Simulation summary

Within TM, the trigonal ZrTi2Pt3Si3 (11-20) surface in P3m1 (6.3 Å film) is found to have a vacuum work function of 4.1 eV.